Relaxed structures from a DFT study of a Ge vacancy near the interface of SiO2 on Si0.5Ge0.5(001) strained to Si

They can include metastable forms and reference structures, such as a clean host or a free molecule. Learned potentials proposed many of the starting structures, and made any amorphous part.

A periodic cell (Ge43H6O69Si89, charge -2), relaxed in r2SCAN:
207
Lattice="10.8886 0 0 0 10.8886 0 0.5626 0.159 30.5215" pbc="T T T"
O 2.963 8.145 0.1
O 8.391 2.655 0.287
Si 1.779 7.094 0.61
Si 1.44 1.181 0.723
Si 4.517 4.122 0.651
Si 4.046 9.266 0.651
Si 7.352 1.49 0.827
Si 9.457 3.745 0.946
Si 9.348 9.014 1.023
Si 7.805 7.21 1.167
Si 2.868 5.356 1.819
Ge 5.735 8.154 1.977
Si 2.875 10.807 2.042
Ge 5.793 2.782 2.103
Ge 0.167 2.542 2.151
Ge 0.264 7.927 2.237
Si 8.339 10.786 2.211
Si 8.653 5.386 2.443
Si 1.428 4.195 3.3
Ge 4.21 6.76 3.314
Ge 4.17 1.453 3.372
Si 1.534 9.51 3.466
Ge 9.636 1.294 3.617
Si 7.052 4.12 3.588
Si 6.91 9.527 3.558
Ge 10.582 5.821 4.053
Si 2.774 2.873 4.772
Si 8.413 8.096 4.755
Si 2.887 8.163 4.791
Ge 5.489 0.037 4.865
Ge 5.555 5.454 4.861
Ge 0.139 10.776 4.942
Si 8.325 2.751 4.964
Ge 1.328 6.769 5.973
Si 9.687 4.28 6.067
Ge 1.494 1.426 6.205
Si 4.125 4.134 6.223
Ge 6.962 6.903 6.218
Si 4.132 9.534 6.234
Ge 6.914 1.387 6.276
Si 9.527 9.494 6.265
Si 2.708 5.477 7.526
Ge 5.522 2.811 7.639
Ge 10.972 2.866 7.553
Si 8.267 5.426 7.562
Ge 5.538 8.239 7.647
Ge 11.005 8.178 7.572
Si 2.788 10.894 7.61
Si 8.247 10.883 7.664
Ge 4.135 1.386 9.004
Ge 9.583 1.442 9.005
Si 1.49 4.113 9.006
Si 6.935 4.142 9.02
Ge 4.082 6.84 8.988
Ge 9.604 6.795 8.985
Si 1.444 9.552 9.003
Si 6.908 9.564 9.068
Si 2.828 2.778 10.415
Si 8.244 2.802 10.446
Ge 10.977 5.41 10.417
Ge 5.514 5.455 10.409
Si 2.784 8.246 10.422
Si 8.265 8.181 10.384
Ge 5.503 10.918 10.441
Ge 10.958 10.894 10.417
Ge 1.503 1.38 11.82
Si 4.166 4.102 11.837
Ge 1.48 6.806 11.818
Ge 6.938 6.83 11.831
Si 9.55 9.521 11.789
Si 4.11 9.595 11.835
Ge 6.869 1.433 11.857
Si 9.608 4.101 11.858
Ge 11.011 2.75 13.236
Si 2.853 5.439 13.229
Ge 10.907 8.149 13.188
Ge 5.532 8.266 13.174
Si 8.17 10.829 13.16
Si 8.277 5.438 13.261
Si 2.804 10.912 13.299
Ge 5.504 2.818 13.351
Ge 9.559 1.267 14.493
Si 1.409 9.465 14.544
Si 1.538 4.094 14.626
Ge 4.217 6.872 14.605
Si 6.968 4.162 14.722
Ge 9.583 6.804 14.732
Si 6.858 9.555 14.654
Ge 4.116 1.412 14.806
Si 10.881 10.731 15.853
Si 8.316 2.672 15.955
Si 2.756 8.187 15.959
Ge 11.072 5.402 16.064
Ge 5.762 5.718 16.102
Si 8.206 8.246 16.067
Si 2.966 3.012 16.196
Ge 5.56 10.898 16.169
O 1.027 0.875 16.6
Si 10.026 3.624 17.226
Si 4.181 4.611 17.339
Si 7.263 1.172 17.409
Si 1.78 6.587 17.366
Si 3.94 9.599 17.374
Si 9.38 9.757 17.354
Si 0.751 2.021 17.709
O 2.243 2.675 17.697
Ge 6.899 7.174 17.766
O 3.018 5.645 17.901
O 8.363 10.939 17.915
H 3.032 10.543 18.086
O 4.957 3.976 18.632
H 9.615 4.009 18.59
O 6.75 2.001 18.728
O 1.063 7.209 18.696
O 9.942 8.963 18.689
Si 5.31 8.534 18.897
O 11.183 1.25 19.062
Si 6.266 3.401 19.376
O 7.497 4.466 19.417
Si 10.591 7.666 19.423
O 9.552 6.408 19.464
Si 7.969 6.019 19.649
O 5.936 9.813 19.751
O 4.748 7.506 20.068
Si 10.901 1.231 20.643
O 5.8 3.112 20.885
O 11.013 8.12 20.92
O 9.312 1.165 21.014
O 0.648 2.578 21.239
Si 5.639 10.38 21.241
O 0.681 10.757 21.233
O 4.645 0.761 21.284
O 7.729 6.282 21.256
O 3.237 2.913 21.588
Si 4.57 7.644 21.675
Si 4.711 2.309 21.759
O 1.602 4.938 21.921
Si 10.919 9.416 21.877
O 7.029 10.877 21.875
O 3.048 7.237 22.04
Si 8.587 0.237 22.141
Si 1.766 3.322 22.125
O 4.933 9.177 22.081
O 9.342 9.694 22.15
O 5.529 6.653 22.512
Si 7.023 6.072 22.706
Si 2.328 6.041 22.856
O 6.974 4.515 23.177
O 5.244 2.458 23.281
O 0.792 9.135 23.263
O 8.751 0.946 23.574
O 1.486 2.839 23.639
O 3.449 5.21 23.674
O 1.302 6.657 23.93
O 7.75 6.914 23.883
Si 6.206 3.446 24.139
H 1.913 3.268 24.389
Si 0.678 8.05 24.455
O 10.03 7.777 24.79
Si 8.134 1.18 25.046
O 7.222 2.521 24.987
O 5.302 4.274 25.191
Si 3.909 5.083 25.213
Si 8.618 7.169 25.231
O 7.256 10.757 25.463
O 1.45 8.595 25.738
O 4.108 6.549 25.846
O 2.711 4.231 25.909
O 9.384 1.433 26.035
O 8.814 5.752 26.004
O 7.955 8.287 26.203
O 5.457 8.834 26.258
Si 6.925 9.515 26.471
H 2.823 10.579 26.48
O 0.835 2.595 26.813
Si 4.585 7.64 26.955
Si 2.145 9.376 26.976
Si 10.199 2.161 27.232
Si 2.105 3.509 27.24
O 9.415 3.562 27.534
Si 9.083 5.16 27.503
O 3.264 8.341 27.575
O 3.286 2.591 27.837
O 5.446 4.149 27.916
O 5.482 6.826 28.034
O 0.998 9.802 28.027
O 7.011 10.126 27.967
O 10.348 5.994 28.102
O 5.543 1.438 28.232
O 1.714 4.651 28.295
O 7.725 5.42 28.331
O 10.304 1.047 28.41
Si 4.736 2.81 28.525
Si 6.139 5.455 28.619
Si 6.262 0.213 29.037
Si 0.641 5.537 29.138
Si 11.063 10.665 29.136
O 1.466 6.756 29.793
O 5.167 10.222 29.835
O 10.072 9.661 29.93
O 7.34 0.886 30.014
O 4.605 3.106 30.102
O 1.2 0.353 30.215
O 10.804 4.595 30.204
O 5.877 5.377 30.211
H 8.279 6.849 30.295
H 2.62 2.35 30.382

A periodic cell (Ge43H6O69Si89, charge +2), relaxed in r2SCAN:
207
Lattice="10.8886 0 0 0 10.8886 0 0.5626 0.159 30.5215" pbc="T T T"
O 3.156 8.057 0.048
O 8.448 2.801 0.348
Si 1.786 7.253 0.504
Si 4.24 9.153 0.645
Si 7.312 1.669 0.748
Si 4.296 4.218 0.682
Si 9.214 9.197 0.869
Si 9.645 3.742 0.981
Si 1.201 0.344 1.058
Si 7.965 7.153 1.157
Ge 0.516 8.949 1.639
Si 2.715 5.473 1.905
Ge 5.787 2.96 2.044
Ge 5.841 7.99 1.974
Ge 0.277 2.331 2.087
Si 3.178 10.74 2.107
Si 8.218 10.88 2.144
Si 8.914 5.434 2.598
Si 1.525 3.973 3.319
Ge 4.237 6.71 3.338
Ge 4.373 1.476 3.37
Si 6.883 9.516 3.481
Ge 9.634 1.237 3.588
Si 7.151 4.177 3.572
Si 1.676 9.589 3.578
Ge 10.743 5.319 4.491
Si 2.902 2.752 4.804
Si 2.907 8.074 4.81
Si 8.3 2.671 4.928
Ge 5.58 5.396 4.868
Si 8.251 8.255 4.907
Ge 5.531 10.862 4.912
Ge 0.174 10.799 4.966
Ge 1.376 6.705 6.034
Ge 1.555 1.387 6.245
Si 4.195 4.056 6.249
Si 9.63 4.057 6.227
Ge 6.963 6.82 6.245
Si 4.143 9.474 6.247
Ge 6.952 1.312 6.306
Si 9.636 9.47 6.303
Si 2.761 5.384 7.558
Si 8.285 5.385 7.635
Ge 0.14 8.097 7.628
Ge 5.568 2.737 7.684
Ge 0.152 2.759 7.658
Ge 5.55 8.213 7.69
Si 2.826 10.838 7.652
Si 8.288 10.836 7.704
Ge 4.172 1.323 9.037
Ge 9.637 6.731 9.043
Ge 4.124 6.767 9.011
Si 1.498 9.48 9.032
Ge 9.635 1.35 9.07
Si 1.536 4.06 9.06
Si 6.967 4.068 9.068
Si 6.953 9.511 9.091
Si 8.293 8.125 10.427
Si 2.87 2.718 10.463
Si 8.29 2.738 10.492
Ge 5.547 5.391 10.451
Ge 11.026 5.357 10.472
Si 2.831 8.182 10.46
Ge 11.013 10.814 10.47
Ge 5.54 10.87 10.481
Si 9.586 9.457 11.824
Ge 1.548 1.319 11.856
Ge 6.906 1.382 11.89
Si 4.204 4.042 11.877
Si 9.654 4.042 11.898
Ge 1.527 6.753 11.861
Ge 6.967 6.777 11.865
Si 4.156 9.533 11.865
Ge 10.944 8.095 13.225
Ge 5.568 8.211 13.22
Si 8.204 10.775 13.185
Ge 11.055 2.692 13.278
Si 2.898 5.387 13.272
Si 8.315 5.388 13.292
Si 2.852 10.861 13.335
Ge 5.546 2.772 13.391
Ge 9.586 1.216 14.508
Ge 4.256 6.816 14.645
Si 1.449 9.412 14.566
Si 1.581 4.044 14.661
Si 6.897 9.513 14.684
Ge 4.16 1.364 14.833
Si 7.007 4.124 14.759
Ge 9.617 6.756 14.767
Si 10.923 10.696 15.867
Si 8.364 2.631 15.973
Si 2.792 8.14 15.98
Ge 11.111 5.358 16.093
Ge 5.808 5.686 16.145
Si 8.247 8.213 16.096
Si 3.016 2.97 16.233
Ge 5.601 10.858 16.197
O 1.066 0.89 16.534
Si 10.062 3.587 17.255
Si 7.304 1.145 17.434
Si 4.226 4.572 17.384
Si 1.816 6.551 17.402
Si 3.954 9.578 17.377
Si 9.429 9.731 17.383
Si 0.791 1.978 17.708
O 2.287 2.625 17.714
Ge 6.927 7.167 17.798
O 3.053 5.603 17.913
O 8.399 10.905 17.918
H 3.028 10.537 18.042
H 9.623 3.979 18.605
O 6.808 1.997 18.73
O 5.006 3.951 18.667
O 1.097 7.178 18.715
O 9.985 8.931 18.701
Si 5.308 8.53 18.92
O 11.201 1.148 19.008
Si 6.32 3.382 19.414
O 7.534 4.465 19.456
O 9.586 6.382 19.468
Si 10.626 7.636 19.451
Si 8.004 6.016 19.676
O 5.899 9.829 19.752
O 4.732 7.496 20.064
Si 10.915 1.195 20.596
O 9.323 1.137 20.947
O 5.863 3.061 20.912
O 11.03 8.104 20.942
O 0.663 2.569 21.127
O 0.705 10.746 21.224
O 7.736 6.361 21.254
Si 5.628 10.374 21.262
O 4.644 0.758 21.358
O 3.26 2.935 21.497
Si 4.544 7.634 21.676
Si 4.714 2.322 21.767
O 1.602 4.922 21.847
Si 10.934 9.418 21.878
O 7.04 10.851 21.856
Si 1.776 3.305 22.025
O 3.021 7.235 22.04
Si 8.594 0.24 22.095
O 4.929 9.158 22.087
O 9.362 9.706 22.163
O 5.498 6.629 22.501
Si 7.016 6.119 22.693
Si 2.287 6.02 22.811
O 7.02 4.554 23.131
O 5.178 2.57 23.305
O 0.8 9.136 23.27
O 8.735 1.014 23.504
O 1.5 2.797 23.537
O 3.392 5.203 23.676
O 1.209 6.602 23.857
O 7.686 6.977 23.9
Si 6.207 3.537 24.103
H 2.041 3.139 24.252
Si 0.639 8.005 24.401
O 9.995 7.796 24.79
Si 8.085 1.244 24.95
O 7.197 2.591 24.958
O 5.383 4.442 25.173
Si 3.935 5.144 25.182
Si 8.56 7.259 25.229
O 7.192 10.83 25.369
O 1.442 8.474 25.707
O 4.033 6.626 25.814
O 9.319 1.49 25.977
O 2.868 4.185 25.958
O 8.711 5.876 26.081
O 7.94 8.412 26.2
H 2.773 10.586 26.248
O 5.434 8.892 26.262
Si 6.885 9.621 26.406
O 0.74 2.773 26.649
Si 2.136 9.393 26.815
Si 4.537 7.7 26.916
Si 10.125 2.317 27.083
Si 2.001 3.627 27.181
O 9.334 3.661 27.512
Si 8.927 5.238 27.546
O 3.244 8.453 27.56
O 0.973 9.901 27.854
O 6.966 10.326 27.881
O 5.165 4.143 28.016
O 5.369 6.846 28.024
O 2.935 2.61 28.078
O 1.573 4.862 28.12
O 10.339 1.246 28.311
O 10.122 6.069 28.306
O 5.245 1.463 28.407
O 7.534 5.353 28.362
Si 5.949 5.456 28.616
Si 4.447 2.84 28.671
Si 11.079 10.832 28.879
Si 6.241 0.325 29.016
Si 0.571 5.638 29.119
H 1.984 1.387 29.285
O 1.502 0.685 29.788
O 1.419 6.866 29.777
O 7.346 1.121 29.895
O 10.155 9.979 29.867
O 5.366 10.203 29.928
O 5.675 5.413 30.22
O 4.242 3.159 30.256
O 10.997 4.623 30.282
H 8.4 6.62 30.369

A periodic cell (Ge43H6O69Si89), relaxed in r2SCAN:
207
Lattice="10.8886 0 0 0 10.8886 0 0.5626 0.159 30.5215" pbc="T T T"
O 2.776 8.237 0.079
H 2.596 1.715 0.176
O 8.405 2.75 0.306
Si 1.432 7.361 0.44
Si 9.559 9.13 0.448
Si 4.284 4.347 0.65
Si 7.763 7.439 0.642
Si 7.363 1.54 0.748
Si 3.908 9.303 0.67
Si 1.476 1.065 0.835
Si 9.576 3.8 0.829
O 0.17 8.39 0.765
Ge 5.769 8.246 1.833
Si 2.663 5.663 1.893
Ge 5.682 2.824 1.982
Si 8.643 5.675 2.004
Si 8.53 10.776 2.019
Ge 0.254 2.632 2.14
Si 2.63 10.521 2.233
Ge 4.158 1.311 3.339
Ge 4.282 6.839 3.283
Si 1.584 4.156 3.398
Si 7.14 4.22 3.374
Si 7.019 9.585 3.391
Ge 9.742 1.276 3.53
Ge 10.091 7.144 3.531
Si 1.24 9.098 3.628
Si 2.931 2.78 4.77
Si 8.385 2.776 4.794
Ge 5.632 5.432 4.765
Si 8.383 8.263 4.813
Ge 5.609 10.893 4.798
Ge 0.239 5.439 4.897
Si 2.943 8.103 4.858
Ge 0.168 10.757 4.958
Ge 1.606 1.37 6.201
Ge 7.023 1.397 6.201
Si 4.273 4.08 6.209
Si 9.695 4.082 6.238
Ge 7.038 6.826 6.181
Si 4.231 9.535 6.211
Ge 1.671 6.74 6.327
Si 9.627 9.519 6.353
Ge 0.197 2.736 7.635
Ge 5.653 2.768 7.632
Si 8.343 5.418 7.612
Ge 5.639 8.211 7.615
Si 2.907 10.866 7.624
Si 2.966 5.359 7.704
Ge 0.209 8.164 7.654
Si 8.308 10.898 7.682
Ge 4.239 1.37 9.013
Ge 9.696 6.767 9.035
Si 1.568 9.536 9.044
Ge 9.677 1.372 9.076
Si 1.593 4.039 9.067
Si 7.032 4.1 9.054
Ge 4.276 6.809 9.069
Si 6.978 9.549 9.065
Ge 11.077 5.371 10.45
Si 8.341 8.169 10.398
Si 2.932 2.726 10.463
Si 8.347 2.769 10.482
Ge 5.659 5.418 10.484
Si 2.904 8.209 10.451
Ge 11.071 10.849 10.473
Ge 5.583 10.89 10.458
Ge 1.581 6.777 11.841
Si 9.636 9.487 11.814
Ge 1.603 1.347 11.87
Ge 6.951 1.406 11.877
Si 4.26 4.074 11.871
Si 9.705 4.072 11.897
Ge 7.054 6.817 11.881
Si 4.204 9.571 11.868
Ge 10.992 8.115 13.207
Ge 5.621 8.243 13.208
Si 8.254 10.805 13.175
Ge 11.108 2.725 13.272
Si 2.945 5.412 13.26
Si 8.382 5.419 13.301
Si 2.897 10.88 13.34
Ge 5.594 2.794 13.379
Ge 9.634 1.248 14.506
Ge 4.298 6.851 14.632
Si 1.484 9.438 14.565
Si 1.625 4.076 14.663
Si 7.05 4.15 14.75
Si 6.947 9.541 14.678
Ge 4.203 1.398 14.834
Ge 9.674 6.785 14.772
Si 10.957 10.716 15.867
Si 8.402 2.657 15.969
Si 2.824 8.161 15.976
Ge 11.159 5.386 16.099
Ge 5.84 5.707 16.131
Si 8.286 8.233 16.096
Si 3.044 2.989 16.237
Ge 5.646 10.886 16.185
O 1.099 0.886 16.577
Si 10.102 3.611 17.25
Si 7.344 1.166 17.429
Si 4.257 4.598 17.371
Si 1.853 6.577 17.411
Si 3.997 9.604 17.359
Si 9.462 9.75 17.379
Si 0.817 1.996 17.727
O 2.314 2.645 17.726
Ge 6.958 7.182 17.796
O 3.094 5.632 17.924
O 8.438 10.927 17.926
H 3.081 10.561 18.041
H 9.665 4.009 18.601
O 6.844 2.013 18.732
O 5.046 3.975 18.651
O 1.13 7.195 18.734
O 10.024 8.956 18.703
Si 5.339 8.554 18.903
O 11.21 1.187 19.041
Si 6.354 3.403 19.402
O 7.574 4.479 19.454
O 9.612 6.417 19.502
Si 10.66 7.667 19.463
Si 8.028 6.035 19.685
O 5.932 9.853 19.741
O 4.741 7.537 20.055
Si 10.919 1.249 20.629
O 5.875 3.094 20.898
O 9.33 1.208 21.007
O 11.067 8.148 20.953
O 0.675 2.632 21.128
Si 5.624 10.424 21.232
O 4.622 0.8 21.285
O 7.743 6.346 21.269
O 0.691 10.797 21.272
O 3.266 3.014 21.472
Si 4.707 2.357 21.73
Si 4.547 7.684 21.663
O 7.019 10.934 21.842
O 1.581 4.993 21.887
Si 10.914 9.454 21.896
Si 1.785 3.373 22.03
O 3.019 7.3 22.027
Si 8.579 0.269 22.111
O 4.929 9.213 22.066
O 9.323 9.719 22.097
O 5.502 6.679 22.485
Si 7.002 6.124 22.701
Si 2.291 6.099 22.832
O 6.976 4.562 23.152
O 5.173 2.547 23.272
O 0.716 9.186 23.321
O 1.528 2.822 23.524
O 8.72 0.941 23.567
O 3.426 5.278 23.642
O 1.258 6.701 23.914
O 7.676 6.98 23.903
Si 6.18 3.51 24.106
H 2.007 3.199 24.27
Si 0.607 8.068 24.479
O 9.967 7.776 24.843
O 7.175 2.556 24.946
Si 8.046 1.191 25.007
O 5.316 4.378 25.167
Si 3.87 5.087 25.173
Si 8.524 7.229 25.26
O 7.121 10.796 25.422
O 2.727 4.078 25.759
O 1.356 8.597 25.79
O 3.943 6.52 25.91
O 9.26 1.404 26.049
O 8.673 5.807 26.045
O 7.861 8.366 26.227
O 5.339 8.833 26.167
Si 6.776 9.565 26.429
H 2.653 10.646 26.525
O 0.715 2.573 26.734
Si 4.475 7.67 26.923
Si 2.037 9.406 27.009
Si 1.99 3.503 27.085
Si 10.09 2.161 27.202
O 9.327 3.574 27.513
Si 8.929 5.155 27.51
O 3.198 8.41 27.595
O 3.083 2.623 27.881
O 5.218 4.26 27.924
O 1.581 4.807 27.928
O 6.747 10.219 27.926
O 5.422 6.923 28.014
O 0.906 9.781 28.119
O 10.136 6.006 28.21
O 10.2 1.068 28.415
O 5.387 1.615 28.436
O 7.567 5.339 28.35
Si 4.498 2.955 28.581
Si 5.992 5.526 28.609
Si 0.59 5.51 28.98
Si 6.128 0.312 29.064
Si 10.981 10.723 29.181
O 1.428 6.702 29.665
H 7.957 7.212 29.784
O 5.048 10.367 29.945
O 7.35 0.889 29.959
O 11.02 4.397 30.049
O 4.218 3.437 30.099
O 1.159 0.554 30.156
O 5.744 5.52 30.22

A periodic cell (Ge43H6O69Si89, charge -2), relaxed in r2SCAN:
207
Lattice="10.8886 0 0 0 10.8886 0 0.5626 0.159 30.5215" pbc="T T T"
O 2.642 8.116 0.011
O 8.432 2.619 0.251
Si 1.319 7.135 0.297
O 10.886 8.107 0.481
Si 9.371 8.825 0.58
Si 3.792 9.198 0.6
Si 4.322 4.252 0.679
Si 1.36 1.043 0.774
Si 7.361 1.469 0.79
Si 7.579 7.217 0.76
Si 9.488 3.75 0.877
Si 2.622 5.537 1.868
Ge 5.636 8.169 1.851
Ge 5.705 2.77 2.035
Si 8.491 10.656 2.043
Ge 0.188 2.579 2.148
Si 8.417 5.458 2.101
Si 2.672 10.585 2.15
Ge 4.155 1.288 3.265
Ge 4.185 6.776 3.291
Ge 9.944 7.021 3.267
Si 1.52 4.084 3.406
Si 7.038 4.111 3.45
Si 1.28 9.15 3.378
Si 6.939 9.499 3.397
Ge 9.695 1.191 3.536
Si 2.892 2.708 4.744
Si 8.334 8.106 4.731
Si 8.352 2.702 4.816
Ge 0.117 5.434 4.795
Ge 5.548 5.388 4.787
Si 2.87 8.166 4.762
Ge 5.552 10.854 4.771
Ge 0.197 10.668 4.876
Ge 1.541 1.311 6.17
Ge 6.978 1.329 6.193
Si 4.197 4.03 6.201
Si 9.68 4.045 6.212
Ge 1.597 6.741 6.199
Ge 6.976 6.789 6.18
Si 9.591 9.436 6.234
Si 4.197 9.478 6.184
Ge 0.17 2.703 7.615
Ge 5.608 2.725 7.609
Si 2.88 5.36 7.633
Si 8.299 5.365 7.581
Ge 0.159 8.124 7.593
Ge 5.597 8.175 7.61
Si 2.864 10.821 7.587
Si 8.294 10.816 7.62
Ge 4.192 1.328 8.986
Ge 9.638 1.322 9.03
Si 1.55 4.027 9.037
Si 6.99 4.057 9.029
Ge 9.654 6.733 8.995
Ge 4.21 6.775 9.034
Si 1.519 9.491 9.003
Si 6.96 9.507 9.041
Si 2.898 2.707 10.43
Si 8.313 2.724 10.448
Ge 11.037 5.35 10.425
Ge 5.61 5.386 10.446
Si 8.317 8.136 10.378
Si 2.855 8.178 10.425
Ge 11.033 10.81 10.44
Ge 5.557 10.858 10.426
Ge 1.566 1.321 11.835
Si 4.226 4.047 11.848
Ge 1.539 6.754 11.823
Ge 7.013 6.785 11.849
Si 4.168 9.545 11.836
Si 9.609 9.455 11.796
Ge 6.918 1.373 11.855
Si 9.666 4.042 11.864
Ge 11.078 2.704 13.244
Si 2.914 5.392 13.236
Ge 10.967 8.097 13.2
Ge 5.591 8.223 13.181
Si 8.229 10.778 13.157
Si 8.347 5.393 13.274
Si 2.868 10.86 13.313
Ge 5.564 2.771 13.358
Ge 9.61 1.227 14.488
Si 1.595 4.059 14.639
Ge 4.269 6.835 14.612
Si 1.461 9.424 14.556
Si 7.019 4.129 14.729
Ge 9.642 6.766 14.75
Si 6.914 9.52 14.66
Ge 4.171 1.378 14.815
Si 8.374 2.64 15.95
Si 10.934 10.704 15.856
Si 2.807 8.151 15.97
Ge 11.134 5.377 16.078
Ge 5.819 5.697 16.115
Si 8.261 8.216 16.078
Si 3.025 2.983 16.209
Ge 5.622 10.875 16.176
O 1.071 0.86 16.599
Si 10.073 3.605 17.225
Si 7.322 1.158 17.421
Si 4.237 4.589 17.351
Si 1.832 6.563 17.394
Si 3.984 9.586 17.364
Si 9.433 9.738 17.357
Si 0.796 2.005 17.709
O 2.293 2.648 17.706
Ge 6.943 7.174 17.787
O 3.072 5.618 17.92
O 8.417 10.918 17.922
H 3.069 10.536 18.059
O 5.025 3.963 18.638
H 9.64 3.995 18.581
O 6.832 2.009 18.736
O 1.113 7.184 18.726
O 10.001 8.95 18.691
Si 5.349 8.554 18.903
O 11.212 1.243 19.06
Si 6.334 3.403 19.392
Si 10.644 7.665 19.448
O 7.553 4.481 19.46
O 9.6 6.413 19.506
Si 8.012 6.038 19.684
O 5.944 9.856 19.748
O 4.784 7.535 20.077
Si 10.925 1.268 20.641
O 5.855 3.113 20.895
O 11.055 8.157 20.938
O 9.337 1.212 21.015
O 0.674 2.629 21.203
Si 5.647 10.43 21.236
O 0.705 10.803 21.248
O 4.646 0.808 21.294
O 7.751 6.343 21.281
O 3.259 2.995 21.528
Si 4.582 7.695 21.68
Si 4.717 2.362 21.75
O 1.591 5.001 21.912
Si 10.939 9.462 21.885
O 7.043 10.926 21.859
O 3.052 7.299 22.023
Si 8.6 0.283 22.136
Si 1.788 3.382 22.09
O 4.94 9.23 22.077
O 9.358 9.74 22.142
O 5.541 6.719 22.531
Si 7.033 6.134 22.728
Si 2.326 6.106 22.84
O 6.976 4.569 23.161
O 5.204 2.542 23.285
O 0.802 9.197 23.279
O 8.745 0.99 23.572
O 1.531 2.873 23.599
O 3.464 5.268 23.626
O 1.323 6.726 23.936
O 7.738 6.953 23.936
Si 6.189 3.52 24.128
H 1.941 3.307 24.355
Si 0.672 8.109 24.466
O 10.019 7.835 24.772
Si 8.124 1.261 25.037
O 7.199 2.588 24.966
O 5.314 4.378 25.183
Si 3.911 5.169 25.171
Si 8.613 7.258 25.273
O 7.247 10.849 25.483
O 4.069 6.643 25.79
O 1.394 8.665 25.776
O 2.713 4.321 25.854
O 9.37 1.57 26.01
O 8.832 5.886 26.107
O 7.958 8.404 26.219
O 5.445 8.879 26.188
H 2.844 10.646 26.37
Si 6.883 9.599 26.468
O 0.77 2.827 26.754
Si 4.565 7.709 26.91
Si 2.158 9.486 26.948
Si 10.173 2.321 27.2
Si 2.057 3.696 27.205
O 3.263 8.435 27.548
O 9.366 3.679 27.575
Si 9.048 5.275 27.608
O 3.158 2.706 27.835
O 5.363 4.186 27.953
O 5.431 6.874 27.994
O 6.845 10.199 27.965
O 1.096 9.99 28.051
O 1.739 4.923 28.201
O 10.273 6.105 28.302
O 10.341 1.199 28.351
O 5.359 1.499 28.368
O 7.635 5.441 28.366
Si 4.579 2.898 28.584
Si 6.049 5.506 28.636
Si 6.098 0.231 29.084
Si 10.975 10.766 29.072
Si 0.705 5.686 29.231
O 9.841 9.729 29.594
O 4.993 10.201 29.836
H 7.801 7.168 29.857
O 7.233 0.859 30.031
O 4.332 3.282 30.127
O 10.971 4.518 30.176
O 5.722 5.472 30.221
H 2.704 1.906 30.28
O 0.849 0.325 30.405
